First-principles data

HSE06-D3(BJ)//r²SCAN+rVV10 gives the reaction Mo(CO)6 → Mo(CO)5* + CO at a full inhibitor layer of (dimethylamino)trimethylsilane (bound by SiMe3(NMe2) + H* → SiC3H9* + C2H7N; 2.8 per nm²) on amorphous SiO₂ with 4.1 OH per 100 Å² of surface (1.45 nm² cell) (remark: not checked against measurements; one patch of a glass that a learned potential made; the slab has a lower form) a transition-state energy referenced to the reactants at infinite separation of 1.59 eV, an E_TS − E_IS, with the adsorbed state as initial state (IS) of 2.21 eV, a transition-state destabilization by the inhibitor (positive if raised), inhibited minus uninhibited surface at their respective best sites of 1.34 eV, an E(adsorbed products) − E(separated reactants) of 1.07 eV and a reaction energy from the separated reactants to the separated products of 1.09 eV.
PBE0-D3(BJ) predicts that the gas-phase reaction VH4 + NH3 → VH3(NH2) + H2 (remark: not checked against measurements; the reactants first form a complex; the barrier from the reactants' complex may be much higher) has an enthalpy of activation, ΔH‡, at T = 298 K for a single step, with separated reactants as the zero of enthalpy of -61.2 kJ mol⁻¹ and a ΔS^‡ of the elementary step at 298 K and 1 bar, vs. separated reactants of -140 J/(mol K).